With rev-vdW-DF2, we obtain for a sheet of Hf₃S₄Se₂ [C2/m, monoclinic] (1L) an ionization potential (IP) of 6.10 eV.
With PBEsol, we obtain for a sheet of Hf₃ZrSe₅S₃ an electron affinity (EA) of 5.21 eV.
Calculations on Zn₃SSe₂(101̄0) surface [P6₃mc, hexagonal] (6.9 Å thick film) with HSEsol yield an ionization potential (IP) of 6.42 eV.
With r2SCAN+D3(BJ)-ATM, we obtain for Ga₂AlP₂As(112̄0) surface [P3m1, trigonal] (3.9 Å thick film) an electron affinity (EA) of 3.64 eV.
Experimentally, BN (F-43m) has a band gap of 6.4 eV (zincblende, 300 K). With B3LYP, we obtain for cubic boron nitride a calculated maximum bandgap in the neighbourhood of the Fermi energy of 6.543 eV and a calculated HOMO-LUMO gap of 6.543 eV.
Calculations on GaAl₃P₂As₂ [P1, triclinic] with PBEsol yield an a of 3.938 Å, a b lattice parameter of 6.817 Å and a c-axis length of 6.820 Å.
With PBE, we obtain for L12 NbCo₃(1 1 1) surface [Pm3̄m, cubic] (10.3 Å thick film) a work function of 4.85 eV.
With SevenNet-l3i5 (machine-learned potential), we obtain for the (110) surface of WGeSi [I4mm] (11.6 Å film) a γ_surf of 1.59 J/m^2.
As measured, bulk GaN (hexagonal, P63mc) has a band gap of 3.4 eV. With HSE06@PBE, we obtain for a (101̄0) slab of GaN (gallium nitride) (8.4 Å thick film) a calculated smallest valence-to-conduction band gap at the same k-point of 2.657 eV.
With r2SCAN, we obtain for ordered Zr₀.₂₅Ti₀.₇₅B₂ [P6/mmm, hexagonal] an average volume per atom of 9.0 Å³/atom.
Calculations on Hf2NbZr3Zn6 [Cmm2] with PBE yield an average distance from Nb to its 12 nearest neighbors of 3.022 Å.
With PBE, we obtain for the (11-20) surface of Ga3Al2P5 [R3m] (7.8 Å film) a γ_surf of 0.79 J/m^2.
With PBEsol, we obtain for a Sn_Al center in Ga₂AlAs₂Sb [P3m1, trigonal] (1 out of 4) a substitution energy of 1.10 eV.
With MACE-MPA-0+D3(BJ) (machine-learned potential), we obtain for Ti₂Ni₂SiGe [P4̄m2, tetragonal] an average volume per atom of 14.2 Å³/atom.
Calculations on a Sb_Se center in Mg₂SnZn₃S₃Se₃ [P31m, trigonal] (1 out of 9) with PBE+D3(BJ) (remark: doubtful: the moment doesn't fit the electron count, so bands are partly filled on this k-mesh) yield a total magnetic moment per cell of 0.750 μ_B and a largest single-site spin moment (m_max) of 0.207 μ_B.
Calculations on a Te_Br center in a sheet of Ca₂CuO₂Br₂ (1 out of 8) with optB88-vdW (remark: doubtful) yield a density of electronic states g(E) within roughly 0.4 eV on either side of the Fermi level of 0.234 states/eV per atom.
With PBEsol, we obtain for a Sc_Zr center in ZrSiC₂ [P6₃mc, hexagonal] (12.5% Sc-doped, at a (0001) biaxial strain of +1% (ordered structure's axes)) an a of 3.319 Å, a c-axis length of 11.17 Å, a mean distance between the dopant and its 4 nearest neighbours of 2.167 Å and a change in average atomic volume of -0.064 %.
With r2SCAN+D3(BJ), we obtain for a sheet of 4H-cadmium iodide (number of layers: 2) a cleavage energy E_cl of 0.20 J/m^2.
Calculations on a Pb_Al center (site 1 of 3) in ordered Al₁.₅Ga₀.₅O₃ [Cm, monoclinic] (1 out of 9) with PBEsol yield a total magnetic moment per cell of 0.944 μ_B and a largest single-site spin moment (m_max) of 0.139 μ_B.
With PBEsol, we obtain for the (100) surface of ZrGeO4 [C2/m] (5.6 Å film) a mean distance to the closest neighbouring atom of 1.878 Å, a distance between the top and bottom atomic planes of the slab of 3.765 Å and a shortest interatomic contact of 1.794 Å.
With PBEsol, we obtain for Sn₃Si₂CGe₄(1 0 0) surface [Imm2, orthorhombic] (4.0 Å thick film) a γ_surf of 0.62 J/m^2.
Calculations on TaW₂ [Fmmm, orthorhombic] with PET-OMAD-S (machine-learned potential) yield a ΔE_f of -0.04 eV/atom.
With PBEsol, we obtain for ordered In₀.₇₅Ga₀.₂₅Se [I4̄2m, tetragonal] a calculated band-gap energy of 0.00 eV.
Calculations on ordered Cd₀.₅Hg₀.₅S(1 0 0) surface [Pmn2₁, orthorhombic] (12.7 Å thick film) with SevenNet-0 (machine-learned potential) yield a γ_surf of 0.21 J/m^2.
Measurements on ZrSi2 (Cmcm) find a work function of 3.95 eV. With PBE, we obtain for C49 zirconium disilicide(1 1 0) surface (10.7 Å thick film) a work function of 3.11 eV.
With WC, we obtain for a (0 1 0) slab of CoB (cobalt monoboride) [Pnma, orthorhombic] (4.6 Å thick film) (remark: doubtful) a density of electronic states g(E) within roughly 0.2 eV on either side of the Fermi level of 0.435 states/eV per atom.
Calculations on an As_O center (site 3 of 6) in ordered Ta₁.₅Nb₀.₅O₅ [Amm2, orthorhombic] (1 out of 20) with PBEsol yield a calculated maximum bandgap in the neighbourhood of the Fermi energy of 0.763 eV and a calculated HOMO-LUMO gap of 0.763 eV.
With PBEsol, we obtain for Ti₂Sn [P6₃/mmc, hexagonal] (remark: doubtful: the average over energy may be far from the value at the Fermi level itself, and can even change the other way) a density of electronic states g(E) within roughly 0.4 eV on either side of the Fermi level of 0.911 states/eV per atom.
With PBEsol, we obtain for a Liᵢ⁰ center in ZrO₂ (zirconia) [P4₂/nmc, tetragonal] (24-atom host supercell) (remark: doubtful: the moment doesn't fit the electron count, so bands are partly filled on this k-mesh) a total magnetic moment per cell of 0.884 μ_B and a largest single-site spin moment (m_max) of 0.067 μ_B.
With PBE, we obtain for a v_S⁰ center in a sheet of ZrSnS₂Se₂ (36-atom host supercell) a work function of 5.45 eV.
In experiments on TaC (B1, Fm-3m), the shear modulus is 220 GPa (300 K). In experiments on TaC (Fm-3m), the Young's modulus is 560 GPa. With PBE, we obtain for WC-type tantalum carbide a density of electronic states g(E) within roughly 0.4 eV on either side of the Fermi level of 0.758 states/eV per atom, an isotropic shear modulus μ (Hill approximation) of 138.9 GPa, an aggregate Young's modulus Y (VRH) of 359.9 GPa, a second-order elastic constant C11 of 527.0 GPa, a second-order elastic constant C12 of 172.7 GPa and a second-order elastic constant C13 of 124.0 GPa.
Calculations on ordered ZnSe₀.₅Te₀.₅ [P3m1, trigonal] with PBEsol (remark: without LO-TO splitting) yield a maximum zone-center phonon frequency (no LO-TO splitting) of 212 cm^-1.